Computed values

Calculations on AgCu2F6 (space group C2/m) with DFT (r2SCAN) yield an elastic constant (C46) of 7.0 GPa.

With DFT (r2SCAN), we obtain for La3ZnN3 (space group P4/mmm) an elastic constant (C11) of 192 GPa, an elastic constant (C12) of 82.7 GPa, an elastic constant (C13) of 71.7 GPa, an elastic constant (C33) of 184 GPa, an elastic constant (C44) of 62.8 GPa and an elastic constant (C66) of 75.0 GPa.

With DFT (r2SCAN), we obtain for Ca2Ir2ZnGa3 (space group Cm) an elastic constant (C46) of 4.7 GPa.

With DFT (r2SCAN), we obtain for NiMnN2 (space group I-42d) an elastic constant (C11) of 223 GPa, an elastic constant (C12) of 160 GPa, an elastic constant (C13) of 156 GPa, an elastic constant (C33) of 217 GPa, an elastic constant (C44) of 61.9 GPa and an elastic constant (C66) of 56.0 GPa.

With DFT (r2SCAN), we obtain for Ca2La (space group Cmcm) an elastic constant (C44) of 9.5 GPa, an elastic constant (C55) of 10.6 GPa and an elastic constant (C66) of 10.1 GPa.

With DFT (r2SCAN), we obtain for MgMnPt4Ga2 (space group C2/m) (remark: elastically unstable) an elastic constant (C11) of 281 GPa, an elastic constant (C12) of 116 GPa, an elastic constant (C13) of 146 GPa, an elastic constant (C22) of 277 GPa, an elastic constant (C23) of 112 GPa and an elastic constant (C33) of 274 GPa.

With DFT (r2SCAN), we obtain for La3Co7C2 (space group R-3m) an elastic constant (C11) of 225 GPa, an elastic constant (C12) of 83.2 GPa, an elastic constant (C13) of 63.5 GPa, an elastic constant (C33) of 230 GPa, an elastic constant (C44) of 39.3 GPa and an elastic constant (C14) of 2.3 GPa.

With r2SCAN+rVV10, we obtain for Sn(NH3)2F4 (space group P21/c) an elastic constant (C44) of 15.8 GPa, an elastic constant (C55) of 15.7 GPa, an elastic constant (C66) of 6.1 GPa, an elastic constant (C15) of -13.0 GPa, an elastic constant (C25) of -3.2 GPa and an elastic constant (C35) of -8.0 GPa.

With DFT (r2SCAN), we obtain for D024 ZrPt3 (space group P63/mmc) an elastic constant (C11) of 399 GPa, an elastic constant (C12) of 169 GPa, an elastic constant (C13) of 157 GPa, an elastic constant (C33) of 409 GPa and an elastic constant (C44) of 94.6 GPa.

Calculations on Na4Mn2(P2O7)F6 (space group P2/c) with r2SCAN+U yield an elastic constant (C44) of 15.7 GPa, an elastic constant (C55) of 35.0 GPa, an elastic constant (C66) of 24.9 GPa, an elastic constant (C15) of -12.9 GPa, an elastic constant (C25) of -2.3 GPa and an elastic constant (C35) of -14.7 GPa.

Calculations on Ba2Cu3O6 (space group P2/m) with DFT (r2SCAN) yield an elastic constant (C46) of -0.6 GPa.

With r2SCAN+rVV10, we obtain for Rb2Hg3Sn2S8 (space group P21/c) an elastic constant (C11) of 43.9 GPa, an elastic constant (C12) of 17.4 GPa, an elastic constant (C13) of 11.6 GPa, an elastic constant (C22) of 33.9 GPa, an elastic constant (C23) of 9.7 GPa and an elastic constant (C33) of 30.5 GPa.

Calculations on Sr3CaHf4O12 (space group Pm) with DFT (r2SCAN) yield an elastic constant (C46) of 1.4 GPa.

Calculations on Y2Hf2Ir3 (space group R-3m) with DFT (r2SCAN) yield an elastic constant (C11) of 231 GPa, an elastic constant (C12) of 93.0 GPa, an elastic constant (C13) of 84.5 GPa, an elastic constant (C33) of 132 GPa, an elastic constant (C44) of 76.3 GPa and an elastic constant (C14) of 21.5 GPa.

Calculations on LaYZn2In2 (space group P-3m1) with DFT (r2SCAN) yield an elastic constant (C11) of 143 GPa, an elastic constant (C12) of 37.8 GPa, an elastic constant (C13) of 38.6 GPa, an elastic constant (C33) of 84.7 GPa, an elastic constant (C44) of 49.2 GPa and an elastic constant (C14) of 6.6 GPa.

With r2SCAN+rVV10, we obtain for C10H22Cl2N2O4 (space group P-1) an elastic constant (C44) of 2.7 GPa, an elastic constant (C55) of 9.2 GPa, an elastic constant (C66) of 5.7 GPa, an elastic constant (C14) of 0.8 GPa, an elastic constant (C15) of -3.0 GPa and an elastic constant (C16) of -2.9 GPa.

Calculations on VN3S2Br2 (space group P-1) with r2SCAN+rVV10 yield an elastic constant (C24) of -4.4 GPa, an elastic constant (C25) of 4.1 GPa, an elastic constant (C26) of -4.5 GPa, an elastic constant (C34) of -4.1 GPa, an elastic constant (C35) of -2.2 GPa and an elastic constant (C36) of 2.4 GPa.

With DFT (r2SCAN), we obtain for Pt3In2Si (space group Cmcm) an elastic constant (C44) of 73.2 GPa, an elastic constant (C55) of 60.2 GPa and an elastic constant (C66) of 24.3 GPa.

Calculations on La2Pd2SbAs (space group P-6m2) with DFT (r2SCAN) yield an elastic constant (C11) of 160 GPa, an elastic constant (C12) of 94.7 GPa, an elastic constant (C13) of 54.7 GPa, an elastic constant (C33) of 110 GPa and an elastic constant (C44) of 34.1 GPa.

Calculations on Ba2Ho(BO3)2Cl (space group P21/m) with DFT (r2SCAN) yield an elastic constant (C11) of 183 GPa, an elastic constant (C12) of 44.0 GPa, an elastic constant (C13) of 54.9 GPa, an elastic constant (C22) of 163 GPa, an elastic constant (C23) of 57.2 GPa and an elastic constant (C33) of 86.9 GPa.

With r2SCAN+rVV10, we obtain for Ag2HgGeTeS3 (space group Cm) an elastic constant (C46) of -0.7 GPa.

With DFT (r2SCAN), we obtain for NbPt6In (space group P4/mmm) an elastic constant (C11) of 339 GPa, an elastic constant (C12) of 194 GPa, an elastic constant (C13) of 188 GPa, an elastic constant (C33) of 325 GPa, an elastic constant (C44) of 99.8 GPa and an elastic constant (C66) of 116 GPa.

With DFT (r2SCAN), we obtain for HfTi5N5 (space group C2/m) an elastic constant (C11) of 430 GPa, an elastic constant (C12) of 164 GPa, an elastic constant (C13) of 131 GPa, an elastic constant (C22) of 456 GPa, an elastic constant (C23) of 153 GPa and an elastic constant (C33) of 450 GPa.

With DFT (r2SCAN), we obtain for orthorhombic barium orthosilicate (space group Pnma) an elastic constant (C44) of 22.2 GPa, an elastic constant (C55) of 43.4 GPa and an elastic constant (C66) of 45.6 GPa.